DFT results

1. amorphous In-Ga-Zn-O (In:Ga:Zn = 2:1:1), O atom (bonded to 1 In, 1 Ga and 1 Zn; 3.61 Å from the defect) at an O vacancy (charge +2; the missing O was bonded to 3 In and 1 Zn; nearest metals In at 2.2 Å, In at 2.2 Å, In at 2.4 Å, Zn at 2.9 Å and In at 3.6 Å): LAK on r2SCAN geometries (remark: such values missed their lab check; a learned potential made the glass; includes a lasting rearrangement of the glass) quadrupole coupling C_Q of ¹⁷O 4.32 MHz
2. amorphous In-Ga-Zn-O (In:Ga:Zn = 1:3:2), O atom (of a hydroxyl; neighbours Zn at 2.13 Å (which has 4 O), In at 2.24 Å (5 O), In at 2.31 Å (5 O); H at 0.974 Å; 0.97 Å from the defect) at interstitial H (charge -1; as a hydroxyl; nearest metals Zn at 2.6 Å, In at 2.6 Å, In at 2.7 Å, Ga at 3.0 Å and Ga at 3.1 Å): r2SCAN (remark: such values missed their lab check; a learned potential made the glass; metals trap two of the electrons, and in HSE06 such forms are almost never as stable as charge +1) quadrupole coupling C_Q of ¹⁷O -5.70 MHz, field-gradient asymmetry η 0.16
3. low-density a-InGaZnO4 (ρ = 5.24 g/cm³), O atom (bonded to 2 In and 1 Zn; 2.92 Å from the defect) at interstitial H (charge -1; as a hydroxyl; nearest metals Zn at 2.5 Å, In at 2.7 Å, In at 2.9 Å, Zn at 3.0 Å and In at 3.4 Å): r2SCAN (remark: such values missed their lab check; a learned potential made the glass; the structure isn't a minimum in HSE06; it may ionize in a larger cell; metals trap two of the electrons, and in HSE06 such forms are almost never as stable as charge +1) quadrupole coupling C_Q of ¹⁷O 4.76 MHz, field-gradient asymmetry η 0.66
4. amorphous Ga-Zn oxide (Ga:Zn = 5:1), O atom (bonded to 3 Ga; 3.55 Å from the defect) at an O vacancy holding one H (charge +1; as H on metal; the missing O was bonded to 3 Ga; nearest metals Ga at 1.8 Å, Ga at 2.2 Å, Ga at 2.4 Å, Ga at 3.3 Å and Ga at 3.5 Å): r2SCAN (remark: such values missed their lab check; a learned potential made the glass) quadrupole coupling C_Q of ¹⁷O 5.45 MHz, field-gradient asymmetry η 0.33
5. amorphous In-Ga-Zn-O (In:Ga:Zn = 4:2:3), O atom (bonded to 2 In, 1 Ga and 1 Zn; 2.62 Å from the defect) at an O vacancy holding one H (charge -1; as H on metal; the missing O was bonded to 3 In and 1 Zn; nearest metals In at 2.2 Å, In at 2.2 Å, Zn at 2.3 Å, In at 2.3 Å and Ga at 3.2 Å): r2SCAN (remark: such values missed their lab check; a learned potential made the glass; it may ionize in a larger cell; metals trap two of the electrons, and in HSE06 such forms are almost never as stable as charge +1) quadrupole coupling C_Q of ¹⁷O 1.53 MHz, field-gradient asymmetry η 0.78
6. amorphous In-Ga-Zn-O (In:Ga:Zn = 1:3:6), O atom (bonded to 1 In and 2 Zn at 1.86 to 2.16 Å), quenched sample no. 2, free of defects: LAK on r2SCAN geometries (remark: such values missed their lab check; a learned potential made the glass) quadrupole coupling C_Q of ¹⁷O 3.40 MHz
7. amorphous In-Ga-Zn-O (In:Ga:Zn = 1:1:2), O atom (bonded to 2 In and 1 Zn; 3.82 Å from the defect) at interstitial H (charge +1; as a hydroxyl; nearest metals Zn at 2.3 Å, In at 2.5 Å, Zn at 2.6 Å, In at 2.7 Å and Zn at 3.2 Å): r2SCAN (remark: such values missed their lab check; a learned potential made the glass) quadrupole coupling C_Q of ¹⁷O 5.89 MHz, field-gradient asymmetry η 0.08
8. amorphous In-Ga-Zn-O (In:Ga:Zn = 5:1:6), O atom (bonded to 2 In and 2 Zn; 2.73 Å from the defect) at an O vacancy holding one H (charge -1; as H on metal; the missing O was bonded to 2 In and 2 Zn; nearest metals Zn at 1.8 Å, In at 2.0 Å, Zn at 2.3 Å, In at 2.7 Å and In at 3.7 Å): HSE06 on r2SCAN geometries (remark: such values missed their lab check; a learned potential made the glass; it may ionize in a larger cell; metals trap two of the electrons, and in HSE06 such forms are almost never as stable as charge +1) quadrupole coupling C_Q of ¹⁷O -1.96 MHz
9. amorphous In-Ga-Zn-O (In:Ga:Zn = 2:3:1), O atom (bonded to 2 Ga and 1 Zn; 3.41 Å from the defect) at an O vacancy (charge +2; the missing O was bonded to 2 Ga and 1 Zn; nearest metals Zn at 1.6 Å, Ga at 2.4 Å, Ga at 2.7 Å, Zn at 3.5 Å and Ga at 3.5 Å): LAK on r2SCAN geometries (remark: such values missed their lab check; a learned potential made the glass) quadrupole coupling C_Q of ¹⁷O 6.06 MHz
10. amorphous In-Ga-Zn-O (In:Ga:Zn = 2:2:1), O atom (bonded to 1 In, 1 Ga and 2 Zn at 1.90 to 2.22 Å), quenched sample no. 7, free of defects: r2SCAN with semicore states (remark: such values missed their lab check; a learned potential made the glass) quadrupole coupling C_Q of ¹⁷O 1.22 MHz
11. amorphous In-Zn oxide (In:Zn = 1:1), O atom (bonded to 3 In and 1 Zn; 3.46 Å from the defect) at interstitial H (charge -1; as H on metal; nearest metals In at 1.7 Å, In at 1.9 Å, In at 2.7 Å, In at 2.8 Å and In at 3.4 Å): r2SCAN (remark: such values missed their lab check; a learned potential made the glass; usually not the lowest form at this charge) quadrupole coupling C_Q of ¹⁷O -1.31 MHz, field-gradient asymmetry η 0.57
12. amorphous In-Ga-Zn-O (In:Ga:Zn = 2:1:3), O atom (bonded to 1 In and 3 Zn; 3.35 Å from the defect) at an O vacancy holding one H (charge -1; as H on metal; the missing O was bonded to 1 In, 2 Ga and 1 Zn; nearest metals Ga at 1.3 Å, In at 1.7 Å, Zn at 2.7 Å, Ga at 3.1 Å and Zn at 3.3 Å): LAK on r2SCAN geometries (remark: such values missed their lab check; a learned potential made the glass; metals trap two of the electrons, and in HSE06 such forms are almost never as stable as charge +1) quadrupole coupling C_Q of ¹⁷O -3.13 MHz
13. In-Zn-O in the amorphous phase (In:Zn at. ratio 1:5), O atom (bonded to 4 Zn at 1.91 to 2.34 Å), quenched sample no. 2, free of defects: r2SCAN with semicore states (remark: such values missed their lab check; a learned potential made the glass) quadrupole coupling C_Q of ¹⁷O 2.88 MHz
14. amorphous form of In2O3, O atom (of a hydroxyl; neighbours In at 2.23 Å (which has 6 O), In at 2.28 Å (6 O), In at 2.38 Å (6 O), In at 2.58 Å (6 O); H at 0.970 Å; 0.97 Å from the defect) at interstitial H (charge +1; as a hydroxyl; nearest metals In at 2.5 Å, In at 2.5 Å, In at 2.6 Å, In at 2.7 Å and In at 2.8 Å): LAK on r2SCAN geometries (remark: such values missed their lab check; a learned potential made the glass) quadrupole coupling C_Q of ¹⁷O -5.23 MHz, field-gradient asymmetry η 0.09
15. amorphous form of Ga2O3, O atom (bonded to 3 Ga at 1.85 to 1.93 Å) (the higher in coupling of 2 such), quenched sample no. 3, free of defects: r2SCAN with semicore states (remark: such values missed their lab check; a learned potential made the glass) quadrupole coupling C_Q of ¹⁷O 5.89 MHz
16. Ga-Zn-O in the amorphous phase (Ga:Zn at. ratio 1:1), O atom (bonded to 1 Ga and 2 Zn; 1.91 Å from the defect) at interstitial H (charge -1; as a hydroxyl; nearest metals Ga at 2.5 Å, Ga at 2.5 Å, Zn at 2.5 Å, Zn at 2.6 Å and Zn at 2.8 Å): HSE06 on r2SCAN geometries (remark: such values missed their lab check; a learned potential made the glass; metals trap two of the electrons, and in HSE06 such forms are almost never as stable as charge +1) quadrupole coupling C_Q of ¹⁷O 4.41 MHz